First-principles data

Sr3Fe2PtO9 (space group P-3m1) by DFT-r2SCAN → mean-field critical temperature 745 K, paramagnetic Curie temperature θp 744 K
Hg₂SiF₆ (space group P1̄, triclinic) by r2SCAN+rVV10 → electric field gradient (EFG) Vzz at mercury nuclei -32.4 ×10²¹ V/m², asymmetry parameter η of the Hg EFG tensor 0.24, magnitude of the Hg quadrupole coupling constant 303 MHz, position of the highest-frequency peak in the mercury NQR spectrum 153 MHz
Sr3GaN3 (space group P63/m), Mn on Ga's site, in the growth that favours it most by r2SCAN with HSE06 band edges (remark: further charges may be stable; Its formation energy is below zero at every Fermi level, so either the crystal takes up this defect in bulk, or a competing phase that would limit it isn't listed) → ΔHf (EF = E_VBM + Eg/2) -0.97 eV
CrVS3 (space group P21/m) by DFT-HSE06 → theoretical Eg 1.26 eV